{"compound": "MgTiNb2", "space_group": "Pm", "method": "r2SCAN", "remark": "the magnetic order is undecided", "maximum magnetic moment on an individual atom [μB]": 0.92, "μ0M [T]": 0.02, "spin polarization ratio at the Fermi energy (absolute value) [%]": 1, "lowest energy among non-FM spin configurations, referenced to FM [meV per magnetic atom]": 0.0}
{"compound": "CuRu2OI6", "space_group": "C2/m, monoclinic", "method": "r2SCAN+rVV10", "maximum magnetic moment on an individual atom [μB]": 0.62, "μ0M [T]": 0.01, "spin polarization ratio at the Fermi energy (absolute value) [%]": 5}
{"compound": "Ni2Au", "space_group": "Fd-3m", "method": "r2SCAN", "remark": "the magnetic order is undecided", "maximum magnetic moment on an individual atom [μB]": 0.57, "μ0M [T]": 0.32, "spin polarization ratio at the Fermi energy (absolute value) [%]": 58, "lowest energy among non-FM spin configurations, referenced to FM [meV per magnetic atom]": 4}
{"compound": "Ti2TcO6", "space_group": "P21/c, monoclinic", "method": "r2SCAN+U", "maximum magnetic moment on an individual atom [μB]": 1.61, "μ0M [T]": 0.00, "lowest energy among non-FM spin configurations, referenced to FM [meV per magnetic atom]": -96}